Calculated properties

When the C–Sc complex (CO–ScZr) in monoclinic ZrO2 (charge 0, spin 1/2, on the O site with 3 Zr at a mean 2.09 Å, about C1 symmetry, nucleus: Zr with 6 O at 2.04 to 2.34 Å and 1 C at 2.41 Å, 2.41 Å from the atom with the most spin) is calculated with HSE06 (remark: this charge is never the stable one), the net f spin on the atom (in its PAW sphere) is 0.001 electrons. We ran HSE06 on N on O's site next to Y on Hf's site in HfZrO4 (Pc) (polar orthorhombic phase, Hf and Zr in alternate (001) planes, charge +3, spin 1/2, on the O site with 2 Hf and 1 Zr at a mean 2.11 Å, about C1 symmetry, nucleus: Zr with 6 O at 1.99 to 2.24 Å and 1 N at 2.26 Å, 2.26 Å from the atom with the most spin) and found that its net f spin on the atom (in its PAW sphere) is 0.002 electrons. We ran HSE06 on the F–Sr complex (FO–SrHf) in HfO2 (Pca2_1) (charge 0, spin 1/2, on the O site with 3 Hf at a mean 2.10 Å, about C1 symmetry, nucleus: Sr with 7 O at 2.31 to 3.04 Å and 1 F at 2.44 Å, part of the defect, 2.33 Å from the atom with the most spin) (remark: this charge is never the stable one; the electron may be partly the host's own) and found that its net f spin on the atom (in its PAW sphere) is 0.003 electrons.